Computed values

At the r²SCAN level, HfRuIrIn [P63mc] (remark: the magnetic order is undecided) shows a maximum magnetic moment on an individual atom of 0.29 Bohr magnetons, a net magnetization of 0.07 T, an absolute value of the spin polarization at EF of 12 % and a ferromagnetic stabilization energy relative to the lowest competing magnetic order of 0.0 meV per magnetic atom.

At the r²SCAN level, Rh9Co2Fe [P-3m1] shows a maximum magnetic moment on an individual atom of 3.39 Bohr magnetons, a net magnetization of 0.87 T, an absolute value of the spin polarization at EF of 31 % and a ferromagnetic stabilization energy relative to the lowest competing magnetic order of 50 meV per magnetic atom.

At the r²SCAN+U level, PbCuO2 [Imma] shows a maximum magnetic moment on an individual atom of 0.62 Bohr magnetons, a net magnetization of 0.00 T and a ferromagnetic stabilization energy relative to the lowest competing magnetic order of -62 meV per magnetic atom.

At the r²SCAN level, Zr4V4Ge3Si [Pm] shows a maximum magnetic moment on an individual atom of 1.11 Bohr magnetons, a net magnetization of 0.00 T, an absolute value of the spin polarization at EF of 0.00 % and a ferromagnetic stabilization energy relative to the lowest competing magnetic order of -23 meV per magnetic atom.

At the r²SCAN level, FeMn4V5 [R-3m] shows a maximum magnetic moment on an individual atom of 2.81 Bohr magnetons, a net magnetization of 0.16 T and an absolute value of the spin polarization at EF of 2 %.

According to r²SCAN+rVV10, NaSn8Ge22MoTe32 [Cm] has a maximum magnetic moment on an individual atom of 2.26 Bohr magnetons, a net magnetization of 0.02 T, an absolute value of the spin polarization at EF of 75 % and a ferromagnetic stabilization energy relative to the lowest competing magnetic order of 5 meV per magnetic atom.

At the r²SCAN+rVV10 level, CdIn30TcSe40S8 [P1] (remark: the magnetic order is undecided) shows a maximum magnetic moment on an individual atom of 2.00 Bohr magnetons.

According to r²SCAN, Cr5Ge3 [Cc] has a maximum magnetic moment on an individual atom of 3.28 Bohr magnetons, a net magnetization of 0.00 T, an absolute value of the spin polarization at EF of 0.00 % and a ferromagnetic stabilization energy relative to the lowest competing magnetic order of -128 meV per magnetic atom.